DFT results

PBEsol predicts that the (100) surface of NiSi [Pmmn] (8.9 Å film) has an E_vac − E_F of 4.8 eV. In experiments on NiSi (Pnma), the work function is 4.7 eV.

PBE predicts that Sn substituting for Zr (site 1 of 2) in HfZr3O8 [Amm2] (1 in 6) has a unit-cell parameter a of 3.619 Å, a b-axis lattice constant of 7.224 Å, a c lattice constant of 10.55 Å, a doped-site bond distance d_avg, averaged over the 4 nearest neighbours of 2.028 Å and a volumetric strain based on volume per atom of 0.262 %.

PBEsol gives ZrAl2Ru3 [P-3m1, No. 164] a c-axis Drude plasma frequency of 4.191 eV, a directionally averaged resistivity–mean free path product of 11.38 10⁻¹⁶ Ω m², a product of resistivity and electron mean free path in the ab plane of 11.03 10⁻¹⁶ Ω m², a ρ × λ parallel to the c axis of 12.14 10⁻¹⁶ Ω m², a polycrystalline Poisson's ratio ν (Hill average) of 0.302 and a polycrystalline longitudinal elastic wave velocity v_l of 6.276 km/s.

PBEsol predicts that La3Al3N2O6 [Cm, No. 8] has a unit-cell parameter a of 12.15 Å, a b-axis lattice constant of 5.846 Å and a c lattice constant of 7.157 Å.

r2SCAN+rVV10 gives a two-dimensional structure of TiSe2 an E_vac − E_F of 5.4 eV.

r2SCAN gives WTiSi2 [Pmm2, No. 25] an average DOS within approximately ±0.4 eV of the Fermi level of 0.384 states/eV per atom.

PBEsol gives CoPd2Ni5Si8 [Pm, No. 6] an average DOS within approximately ±0.4 eV of the Fermi level of 0.278 states/eV per atom.

HSE06@PBE predicts that a (11-20) slab of ilmenite-type LiNbO3 (10.4 Å film) has an E_vac − E_VBM of 8.3 eV.

PBE+D3(BJ) predicts that BiSbSeTe2 [R3m, No. 160] has a formation energy of -0.2 eV atom⁻¹.

PBE predicts that Zr2CN [P-3m1, No. 164] has a unit-cell parameter a of 3.236 Å, a c lattice constant of 5.563 Å, a mass density of 6.861 g/cc, a mean nearest-neighbour distance of 2.323 Å and a shortest interatomic contact of 2.317 Å.

LDA predicts that As substituting for Ge (site 3 of 5) in SnGe [Imm2] (1 in 15) has an average DOS within approximately ±0.4 eV of the Fermi level of 0.137 states/eV per atom.

AM05 gives a film with its surfaces parallel to the (111) planes of NbZn3 (about 9 Å thick, with Ag for the outermost Zn) a calculated energy gap of 0.0 eV.

PBE gives a film with its surfaces parallel to the (100) planes of ordered Hf0.5Ti0.5O2 (about 12 Å thick (on the ordered crystal's own axes)) an EA of 3.7 eV.

PBE predicts that SnSi2O6 [C2, No. 5] (remark: doubtful) has a calculated energy gap of 3.3 eV.

PET-OMat-S+D3(BJ) (machine-learned potential) gives a neutral Sn vacancy defect (next to 6 S) in Sn2Pt2S7Se [P3m1, No. 156] (36-atom cell, from the pure elements) a formation enthalpy of 5.0 eV.

PBEsol gives Al5GaN6 [P31m, No. 157] a frequency of the lowest Γ-point optical mode (negative values denote imaginary frequencies) of 202.2 cm⁻¹, a relative permittivity ε_r (electronic contribution, averaged over directions) of 4.743, a mean long-wavelength refractive index of 2.178 and a refractive index difference n_e − n_o of 0.048.

r2SCAN+rVV10 predicts that the (001) surface of MoCrSi2 [P21] (4.7 Å film) has an E_vac − E_F of 4.1 eV.

LAK gives a (010) slab of SnSi2Ge3 [Imm2, No. 44] (6.1 Å film, hydrogen-capped) an E_vac − E_VBM of 4.4 eV.

rev-vdW-DF2 gives TiMoSe2Te2 [P-6m2, No. 187] an average DOS within approximately ±0.4 eV of the Fermi level of 0.493 states/eV per atom.

PBEsol predicts that a (110) slab of ordered MgS0.5Se0.5 [P4/mmm, No. 123] (5.3 Å film) has an EA of 2.9 eV.

HSE06 predicts that Mg2ZnO3 [Immm, No. 71] has a calculated smallest valence-to-conduction band gap at the same k-point of 4.992 eV.

PBE+D3(BJ) gives neutral Li in an interstitial position in t-Te (27-atom cell) a max. displacement of host atoms of 0.198 Å.

SCAN gives the (11-20) surface of GeSiC2 [R3m] (7.9 Å film) (remark: doubtful: it includes the strain energy of another functional's geometry) a surface energy per unit area of 2.1 J/m^2.

RPBE gives a (001) slab of NbPt2 [Immm, No. 71] (8.5 Å film) an E_vac − E_F of 5.0 eV.